Computed values

SnIrBr5 (P21) by r2SCAN → volume 34.7 Å³/atom
ordered Mg0.75Zn0.25Se (P-43m), H interstitial (H_i) by the study of a defect (r2SCAN+rVV10, against HSE06's band edges) → defect's formation energy in mid-gap, under the growth that favours it 1.84 eV